Formula  System  Method  Remark  Result
bare Ge(100)-p(2×2), buckled-dimer reconstruction  reaction ZrCp(NMe2)3 → Zr(C5H5)(NMe2)2* + NMe2* (dissociative adsorption), 1.28 nm² cell  RPBE//r2SCAN+rVV10  r2SCAN+rVV10 missed its lab check on barriers; a higher saddle may lie on the way; the saddle covers only a later part of the step; the saddle covers only part of the step  reverse barrier 0.23 eV
amorphous SiO2 with 4.1 × 10¹⁴ F atoms/cm²  etch step (*O)2SiF2 + HF(g) + H2O(g) → (*O)SiF3 + *OH + H2O(g) (HF breaking the Si-O back bond, with H2O as the proton's relay; once the site has reacted with 1 HF), at the Si that starts bonded to F at 1.56, F at 1.57, O at 1.60 and O at 1.60 Å, whose 1.60 Å bond breaks, 1.45 nm² cell  HSE06-D3(BJ)//r2SCAN+rVV10 with a ωB97M-V cluster correction  r2SCAN+rVV10 missed its lab check on barriers; a barrierless path may exist; a higher saddle may lie on the way; one patch of a glass that a learned potential made; one site of one small amorphous model; the saddle covers only a later part of the step; the saddle covers only part of the step; the surface is metastable, as it has a lower form  activation energy of the reverse reaction starting from the adsorbed products 0.47 eV
Cl-terminated Si(001)-(2×1) except at the reaction site  reaction BH3(g) → BH2* + H* (dissociative adsorption) at the two atoms of one dimer (bare Si and bare Si), 2.36 nm² cell  HSE06-D3(BJ)//r2SCAN+rVV10 with a CCSD(T) cluster correction  r2SCAN+rVV10 missed its lab check on barriers; a higher saddle may lie on the way; the saddle covers only a later part of the step; the saddle covers only part of the step  reverse barrier 0.11 eV
vacant O site near the interface of SiO2 on the (001) surface of Si0.5Ge0.5 strained to Si  5.7 Å into the amorphous SiO2 from interface 1, total charge 0, reaction: Si-Si + H2 → Si-H + H-Si  r2SCAN  one path at one site in one model; not checked against measurements  reverse barrier 3.40 eV
regular C-C bond near the SiO2/4H-SiC interface (polar faces, model 4)  1.1 Å into the 4H-SiC from interface 1, the Si face, (0001), of 4H-SiC against SiO2, total charge 0, reaction: C-C + H2S → C-SH + H-C  HSE06  one path at one site in one model; an end point may not be fully relaxed; more than one step, with one saddle converged; the path dips below its end; not checked against measurements  reverse barrier 1.76 eV
oxygen vacancy near the HfSiO4/Si(001) interface  2.7 Å into the amorphous HfSiO4 from interface 1, the upper (001) face of Si against HfSiO4, total charge 0, reaction: the O vacancy + H2 → 2 H on its cations  r2SCAN+rVV10  one path at one site in one model; the end differs between HSE06 and r2SCAN; not checked against measurements  reverse barrier 1.10 eV; reaction energy -0.47 eV
silicon dangling bond with three oxygen back bonds near the interface between SiO2 and Si(001) (model 3)  3.6 Å into the amorphous SiO2 from interface 2, total charge 0, reaction: Si• + H2O → Si-OH + H  HSE06  one path at one site in one model; the bonds that change differ from those named; the products have a lower arrangement; not checked against measurements  reverse barrier 0.85 eV
clean InN(0001)-(2×2) surface with In adatoms  reaction CH4(g) → CH3* + H* (dissociative adsorption; CH3 goes to the In rest atom and H to the In adatom) at an adatom and the nearest rest atom (bare In and bare In), 1.30 nm² cell  HSE06-D3(BJ)//r2SCAN+rVV10  r2SCAN+rVV10 missed its lab check on barriers; its electronic state is in doubt; the path was followed in a higher electronic state  reverse barrier 1.86 eV
fluorinated β-Ga2O3(010) slab with a terminal F density of 2.9 nm⁻² and a bridging F density of 8.7 nm⁻²  etch step *GaF2 + *O + HF(g) + H2O(g) → *GaF2-F + *O-H + H2O(g) (HF splitting its H-F bond over GaF2 and O, with H2O as the proton's relay), at a site with one Ga that starts bonded to F at 1.75, F at 1.99, O at 1.87, O at 1.87 and O at 2.05 Å, 1.37 nm² cell  HSE06-D3(BJ)//r2SCAN+rVV10  not checked against measurements; a barrierless path may exist; a higher saddle may lie on the way; the product is barely a minimum; the surface is metastable, as it has a lower form  activation energy of the reverse reaction starting from the adsorbed products 0.02 eV